Calculated properties

According to PBEsol, for the best-conducting or the mean polarisation, Zr3Sc2S7 (P-1) (wavelength: 633, thickness: 200) (remark: above a zero of ε1 at 1.86 eV that is too damped to count) has an energy of the lowest plasmon for the best-conducting or the mean polarisation of 19.59 eV.
According to r2SCAN, for the best-conducting or the mean polarisation, Ca3MgHg4 (Im-3m) has an energy of the lowest plasmon for the best-conducting or the mean polarisation of 7.42 eV.
According to r2SCAN, for the best-conducting or the mean polarisation, YPd2Ge2 (I4/mmm) (remark: above a zero of ε1 at 2.99 eV that is too damped to count) has an energy of the lowest plasmon for the best-conducting or the mean polarisation of 14.74 eV.
According to r2SCAN+rVV10, for the best-conducting or the mean polarisation, Fe2CsP2 (I4/mmm) has an energy of the lowest plasmon for the best-conducting or the mean polarisation of 13.41 eV.